Simulation summary

compound & space group & system & functional & remark & result \\
\hline
a 5-atom Au cluster on β-Si3N4(10-10) with 4.5 NH2 and 4.5 NH per nm² & - & lowest form found, unreacted with the surface & PBEsol & the same calculation in r2SCAN+rVV10 missed its lab check; may include a change of the surface itself & E_b = [n E_adatom/slab − E_cluster/slab − (n − 1) E_slab]/n 1.36 eV; ΔE for detaching one adatom to infinite separation on the surface 1.02 eV \\
α-Al2O3 & R-3c & Cl on O's site next to Ge on Al's site, in its lowest form at each charge & DD-r²SCAN & not checked against measurements & lowest principal value of the force dipole tensor at defect charge q = -2, Fermi level at the top of the valence band (positive when it dilates the crystal) 34.5 eV; elastic dipole tensor, middle principal component, q = -2, E_F at VBM, positive if the defect expands the lattice 57.5 eV; P_max(q = -2, E_F = E_VBM), largest eigenvalue of the elastic dipole tensor (positive = expansion) 65.9 eV \\
a-In–Ga–Zn–O with cation ratio In:Ga:Zn = 3:2:1 & - & In atom (neighbours O at 2.04, 2.10, 2.21, 2.21 and 2.27 Å; nearest metal Ga at 3.01 Å), undefected host, quenched structure no. 7 & r²SCAN ΔSCF & not checked against measurements; a learned potential made the glass & In 3d core-level binding energy shift relative to the In average in the defect-free film 0.47 eV \\
surface obtained by adding 6.1 F atoms per nm² to bare Cu(111) & - & recoil ejection of CuF from the surface, CuF kicked as a unit along the outward surface normal, shared ligands included, bound by 9 Cu-Cu and 2 F-Cu bonds, Cu 1.44 Å below the topmost atom, 0.66 nm² supercell, T = 0 K, one 5.356 eV recoil trajectory & r²SCAN molecular dynamics & may be off, as the trajectory didn't conserve energy well & vertical displacement of CuF at 145.53 fs 3.50 Å; vertical displacement of CuF at 181.49 fs 4.04 Å; vertical displacement of CuF at 217.45 fs 4.51 Å \\